* MgCd3Se2Te2 [Cmmm]: MACE-MPA-0 (machine-learned potential) lowest optical phonon at the zone centre (negative if imaginary) -48.74 cm⁻¹